Compound & Space group & Theory & Result \\
\hline
SiZr₃ & I4/mmm & DFT-r2SCAN & Zr 4d contribution to N(EF) in states per eV per Zr atom 0.90; Si 3p contribution to N(EF) in states per eV per Si atom 0.27 \\
Co₂FeTi₃ & P-3m1 & DFT-r2SCAN & Ti 3d contribution to N(EF) in states per eV per Ti atom 0.53; Fe 3d contribution to N(EF) in states per eV per Fe atom 0.29; Co 3d contribution to N(EF) in states per eV per Co atom 0.19 \\
Al₄FeRhY₂ & Amm2 & DFT-r2SCAN & Y 4d contribution to N(EF) in states per eV per Y atom 0.83; Fe 3d contribution to N(EF) in states per eV per Fe atom 0.95; Rh 4d contribution to N(EF) in states per eV per Rh atom 0.40; Al 3p contribution to N(EF) in states per eV per Al atom 0.42 \\
HfIr₂Sc₃ & Pmc2₁ & DFT-r2SCAN & Sc 3d contribution to N(EF) in states per eV per Sc atom 1.00; Hf 5d contribution to N(EF) in states per eV per Hf atom 1.04; Ir 5d contribution to N(EF) in states per eV per Ir atom 0.23 \\